Within PBEsol on HSE06 geometries, a tin–hydrogen defect pair (Sn(Ge)–H(i)) in diamond-cubic Ge [No. 227] (at the measured lattice, charge 0, spin 1/2, about C3v symmetry, nucleus: Ge with 3 Ge at 2.43 to 2.45 Å and 1 Sn at 2.60 Å, 2.6 Å from the atom with the most spin, mean of 3 alike) (remark: this charge is never the stable one; not a gapped ground state in this method; sensitive to the k-mesh; rough, as it's sensitive to the k-mesh; the isotropic part lacks core polarization) is found to have an isotropic ⁷³Ge hyperfine coupling a of -1.94 MHz and an axial ⁷³Ge hyperfine coupling b (A∥ = a + 2b) of -0.53 MHz. Within HSE06 hybrid DFT, a substitutional rhodium impurity at the germanium site (Rh(Ge)) in rutile GeO2 [No. 136] (charge 0, spin 1/2, about D2h symmetry, nucleus: Ge with 6 O at 1.86 to 1.92 Å, 2.9 Å from the atom with the most spin, mean of 2 alike) (remark: the isotropic part lacks core polarization) is found to have an isotropic ⁷³Ge hyperfine coupling a of 1.97 MHz and an axial ⁷³Ge hyperfine coupling b (A∥ = a + 2b) of -0.07 MHz.